DFT results

At the rev-vdW-DF2 level, SSiTe [C2, No. 5] (remark: doubtful: the cell and its end members may not have kept one structure) shows an energy of mixing from SiS2 and SiTe2 in the Ibam structure of 34.01 meV/atom.